## WTi₃S₃Se₅ (Pm), under biaxial strain of +1.5% in the (001) plane
PBE+D3(BJ) results
maximum first-shell bond length around sulfur: 2.476 Å
ε_zz (z normal to the (001) plane): -0.865 %